According to r²SCAN, Mo2AlC MAX phase (space group P6_3/mmc, No. 194) (remark: without LO-TO splitting) has a top optical phonon of 657 cm-1.
According to PBEsol, N4 Ti1 Y3 (space group Pm, No. 6) has an energy of formation of -1.62 eV/atom.
At the LDA level, Cd1 O4 Sc2 (space group R3m, No. 160) (remark: doubtful: it includes the strain energy of another functional's geometry) shows an energy of formation of -3.12 eV/atom.
At the AM05 level, Pt1 Si1 Ti1 (space group P-62m, No. 189) shows a volume of 14.5 Å³/atom.
According to HSE06, Ba1 O2 Pd1 Se1 Sr1 (space group I4/mmm, No. 139) has a theoretical band gap of 0.00 eV.
At the r²SCAN level, MgSnSe2 (space group R-3m) shows a density of 5.173 g/cm³, a mean distance to the nearest neighbour of 2.839 Å, a lattice constant a of 4.068 Å, a lattice constant c of 20.22 Å and a mean distance from the Mg site to its 6 nearest neighbours of 2.782 Å.
According to PBEsol, Al1 Ga3 In1 Sb5 (space group R3m, No. 160) (-1% (0001) biaxial strain) has a lowest optical phonon at the zone centre (negative if imaginary) of 28.25 cm⁻¹.
At the PBEsol+D3(BJ) level, ordered MgSe0.2Te0.8 (space group I-4m2, No. 119) shows a mean electron mass of 0.19 m_e.
At the r2SCAN+D3(BJ) level, Mo2 S5 Se3 Ti2 (space group P3m1, No. 156) (under +2.25% shear between [11-20] and [1-100]) (remark: without LO-TO splitting) shows a top optical phonon of 446 cm-1.
According to HSE06, TiGeO4 (space group I41/a) has a theoretical smallest direct gap of 4.423 eV.
According to PBEsol, Cl2 Cs3 N6 Rb1 (space group P4, No. 75) (remark: without LO-TO splitting) has a top optical phonon of 2099 cm-1.
At the LDA level, Ga2 S3 Te1 Tl2 (space group P3m1, No. 156) (1.5 GPa) shows a volume of 24.4 Å³/atom.
At the PBEsol level, ordered Mg0.2Cd0.8S (space group I-4, No. 82) shows a bulk modulus of 60 GPa.
According to PET-OMAD-S (machine-learned potential), Ga3PAsN (space group Imm2) has a volume of 17.5 Å³/atom.
At the PBEsol level, Ag2 La1 Si2 (space group I4/mmm, No. 139) shows a density of states within about 0.2 eV of the Fermi level of 0.260 states/eV per atom, a Drude plasma energy (mean over directions) of 4.367 eV, a Drude plasma energy (in the basal plane) of 4.379 eV, a Drude plasma energy (along c) of 4.343 eV, a resistivity times mean free path, ρλ (mean over directions) of 19.01 10⁻¹⁶ Ω m² and a resistivity times mean free path, ρλ (in the basal plane) of 20.38 10⁻¹⁶ Ω m².
According to PBEsol, Hf1 N4 Nb1 Ta2 (space group Pmm2, No. 25) (remark: without LO-TO splitting) has a top optical phonon of 618 cm-1.
According to PBEsol, D022 VNi3 (space group I4/mmm) (+1.5% biaxial strain in the (001) plane, other dimensions held) (remark: without LO-TO splitting) has a top optical phonon of 259 cm-1.
According to PBEsol, Ba1 Co1 Ir2 (space group R3m, No. 160) has an elastic constant C12 of 118.0 GPa, an elastic constant C13 of 23.06 GPa, an elastic constant C33 of 138.3 GPa, an elastic constant C44 of 13.53 GPa, a largest spin moment on one atom of 1.481 μB and a Poisson's ratio (Hill average) of 0.319.
At the vdW-DF-cx level, Mn3 Pb1 (space group Fm-3m, No. 225) (remark: not the ground state) shows a net moment of 2.68 μB/atom.
According to TASK, Ge2 S3 Se1 Sn2 (space group Cm, No. 8) (-1% (001) biaxial strain) (remark: doubtful: the gap is so narrow that the bands may be crossed or inverted) has a theoretical band gap of 0.13 eV.
According to PBEsol, Be3 Mg2 S1 Te4 (space group R3m, No. 160) has a bulk modulus of 49 GPa.
At the rVV10 level, WO2F2 (space group Cmcm) shows a theoretical band gap of 2.75 eV.
According to r²SCAN, Ag2 Al3 Cu1 (space group P-3m1, No. 164) has a density of 6.543 g/cm³, a mean distance to the nearest neighbour of 2.655 Å, a lattice constant a of 4.424 Å, a lattice constant c of 5.394 Å and a mean distance from the Ag site to its 8 nearest neighbours of 2.719 Å.
According to PBEsol, KLiHgS2 (space group I-4m2) has an elastic constant C13 of 13.76 GPa, an elastic constant C33 of 46.41 GPa, an elastic constant C44 of 3.96 GPa and a Poisson's ratio (Hill average) of 0.331.
At the LDA level, Y2AlN3 (space group Immm) (+2.4% biaxial strain in the (010) plane) shows a theoretical band gap of 0.38 eV.
According to BEEF-vdW, CuIn2 (space group P4/mmm) has a lowest optical phonon at the zone centre (negative if imaginary) of 47.70 cm⁻¹.
According to r2SCAN+rVV10, Ag1 Cu4 Ta1 (space group F-43m, No. 216) has a density of states within about 0.2 eV of the Fermi level of 0.237 states/eV per atom.
According to MACE-MPA-0 (machine-learned potential), Cu1 Hf1 Sc1 (space group P4/nmm, No. 129) has an elastic constant C44 of 55.51 GPa, a Poisson's ratio (Hill average) of 0.252, a longitudinal speed of sound in a polycrystal of 4.035 km/s, a transverse speed of sound in a polycrystal of 2.322 km/s and an elastic Debye temperature of 285.5 K.
According to vdW-DF-cx, Bi3 Ge2 Mg2 P1 (space group C2, No. 5) has a theoretical band gap of 0.00 eV.
According to optB88-vdW, Fe2 Mn1 Ni1 (space group R-3m, No. 166) has a net moment of 2.20 μB/atom.
At the r²SCAN level, Zr3Pd4As4 (space group I-42m) shows a mean electron mass of 0.43 m_e.
According to PBEsol, Re1 Ti2 V9 (space group Cmmm, No. 65) has a volume of 13.6 Å³/atom.